compound, space group, system, functional, remark, result
"fluorinated monoclinic HfO2(-111), with 18.3 F per nm²", -, "ligand transfer F* + AlCl3 → Cl* + AlFCl2, which hands Cl to a top Hf atom (originally bonded to 5 F and 3 O), 1.31 nm² cell", r2SCAN+rVV10, "not checked against measurements; other bonds change too; the starting site has a lower form; the surface is metastable, as it has a lower form", ΔE from the most strongly bound state found to the isolated products 2.00 eV
CuAu-I ordered In0.5Ga0.5As, P-4m2, "cadmium-on-gallium substitution, In and Ga in alternate (001) planes (the real alloy is mostly random), charge -1, atom: As with 1 Ga at 2.42 Å, 2 In at 2.59 Å and 1 Cd at 2.62 Å, 2.6 Å from the defect", r²SCAN, -, ground-state Bader charge of As -0.71 e; Δq_Bader(As) relative to the pristine bulk -0.02 e